Simulation summary

Zn₃S₂Se (P31m), (10-10) slab, 5.8 Å thin film; r2SCAN; electron affinity (EA): 3.28 eV